Computed values

With one-shot HSE06 on r2SCAN+rVV10 orbitals and geometries, we obtain for a polar o-phase (Pca21) ZrO₂ (011) film with 8 layers of metal ions and vacuum on both sides (polar axis along c, 1 HF adsorbed on each surface per 38 Å² cell) (remark: not checked against measurements; includes the effect of the field from its faces' net charge; it may have no barrier to the lower form; rough, as the bare film leaves this phase; only metastable) an integral adsorption energy per HF, starting from the uncovered film (negative for exothermic uptake) of -1.427 eV. Calculations on a freestanding (111)-oriented cubic Fm-3m HfO₂ thin film with a thickness of 5 cation layers (after adsorption of 2 H₂O per 44 Å² on each of the two surfaces) with r2SCAN on r2SCAN+rVV10 geometries (remark: the same calculation in r2SCAN+rVV10 missed its lab check; the film left that phase as it relaxed, and what it became depends on the search; the bare film was held to its symmetry) yield an integral adsorption energy per H₂O, starting from the uncovered film (negative for exothermic uptake) of -1.651 eV. Calculations on a polar o-phase (Pca21) Hf₀.₅Zr₀.₅O₂ (001) film with 2 layers of metal ions and vacuum on both sides (polar axis c, Hf and Zr in alternate planes, 1×2 cell, with 1 × (O²⁻ added on the positive face and O²⁻ taken off on the negative face) per 53 Å² cell, faces named by its polarization as cut) with HSE06 on r2SCAN+rVV10 geometries (remark: not checked against measurements; the film left that phase as it relaxed, and what it became depends on the search; rough, as the bare film leaves this phase) yield a reaction energy per pair of charges placed on the surfaces, relative to the clean slab (negative if favourable) of -0.853 eV.